r²SCAN gives Cd₂GeSiP₄ (I4̄) a volumetric mass density of 4.28 g/cm^3, an energy relative to competing phases of -1 meV atom⁻¹ and a cohesive energy (E_coh) of 3.26 eV/atom.
r2SCAN+rVV10 gives MgZnTeSe (R3m) a volumetric mass density of 4.51 g/cm^3, an energy relative to competing phases of 38 meV atom⁻¹ and a cohesive energy (E_coh) of 3.14 eV/atom.
optB86b-vdW gives MgTlAs (P2₁/m) (no spin) a volumetric mass density of 6.66 g/cm^3.
When Ca2SiO4 (β, P21/c) is measured, the density is 3.2 g/cm³. r²SCAN gives x-Ca₂SiO₄ a volumetric mass density of 2.88 g/cm^3, an energy relative to competing phases of 16 meV atom⁻¹ and a cohesive energy (E_coh) of 6.20 eV/atom.
r²SCAN gives MnPd₁₅Se₃₂ (P1̄) a volumetric mass density of 6.88 g/cm^3, an energy relative to competing phases of 19 meV atom⁻¹ and a cohesive energy (E_coh) of 3.36 eV/atom.
In experiments on MoO3 (Pnma), the density is 4.692 g/cm³ (molybdite, orthorhombic, 294 K). r2SCAN+D4 gives α-MoO₃ a volumetric mass density of 4.76 g/cm^3 and an energy relative to competing phases of 26 meV atom⁻¹.
r²SCAN gives Nb₄₈FeSi₁₅ (P1) a volumetric mass density of 7.53 g/cm^3, an energy relative to competing phases of 24 meV atom⁻¹, a cohesive energy (E_coh) of 6.43 eV/atom and a density of states at the Fermi level of 0.63 per eV per atom.
r²SCAN gives AlV3O9 (C2/c) a volumetric mass density of 2.84 g/cm^3, an energy relative to competing phases of 7 meV atom⁻¹ and a cohesive energy (E_coh) of 5.97 eV/atom.